First-principles data

r2SCAN with semicore states predicts that an O atom (bonded to 1 In and 3 Zn at 1.98 to 2.13 Å) (the lower in coupling of 2 such) in amorphous indium-zinc oxide (1:5 In:Zn) (defect-free, melt-quenched sample 6) (remark: such values missed their lab check; a learned potential made the glass; the sign means little, as η is near 1) has a C_Q(¹⁷O) of 1.03 MHz.

LAK on r2SCAN geometries gives an O atom (bonded to 3 In and 1 Ga at 1.92 to 2.34 Å) in amorphous InGaZnO_x (In/Ga/Zn molar ratio 4/1/1) (defect-free, melt-quenched sample 6) (remark: such values missed their lab check; a learned potential made the glass; the sign means little, as η is near 1) a C_Q(¹⁷O) of -1.72 MHz.